Q: What does LAK on r2SCAN geometries give for crystalline InGaZnO4 (R3m) at a substitutional Ta doping level of 1.4×10²¹/cm³ (Ga-site fraction 11.1%) (gallium and zinc occupying different crystal layers, neutral dopant superlattice, r2SCAN cell parameters of the undoped host, SOC excluded) (remark: not checked against measurements)?
A: The number of free electrons per dopant is 2.

Q: What does TASK on r2SCAN geometries give for Ge (Fd-3m) with As on 0.463% of the Ge sites (2.0×10²⁰ cm⁻³) (periodic array of neutral dopants, at the undoped r2SCAN lattice, no spin-orbit coupling, conduction band edge taken at L) (remark: not checked against measurements)?
A: The number of free electrons per dopant is 1.